Simulation summary

GGA-PBEsol predicts that trigonal La<sub>3</sub>LuO<sub>6</sub> (space group P3m1, trigonal) has a calculated band gap of 3.8 eV.